DFT results

We ran r2SCAN, with a core hole on Nd<sub>2</sub>PdSi<sub>3</sub> in P6/mmm and found that its average Pd 3d5/2 binding energy (core-hole method) is 336.92 eV and its maximum Pd 3d5/2 BE difference between sites is 0.00 eV.